Computed values

When bismite (Bi2O3) (T/K = 300) is calculated with r2SCAN meta-GGA, the wavenumber below which vibrational modes carry 50% of the heat current is 35 cm⁻¹ and the wavenumber below which vibrational modes carry 90% of the heat current is 167 cm⁻¹.
We ran r2SCAN meta-GGA on BaBOF3 [P21/c] (at 300 K) and found that its wavenumber below which vibrational modes carry 50% of the heat current is 71 cm⁻¹ and its wavenumber below which vibrational modes carry 90% of the heat current is 509 cm⁻¹.
We ran r2SCAN meta-GGA on LiZnSb [F-43m, No. 216] (T/K = 300) and found that its wavenumber below which vibrational modes carry 50% of the heat current is 54 cm⁻¹ and its wavenumber below which vibrational modes carry 90% of the heat current is 86 cm⁻¹.
We ran r2SCAN+rVV10 on Ag2In2TeS3 [C2, No. 5] (T/K = 300) and found that its wavenumber below which vibrational modes carry 50% of the heat current is 28 cm⁻¹ and its wavenumber below which vibrational modes carry 90% of the heat current is 85 cm⁻¹.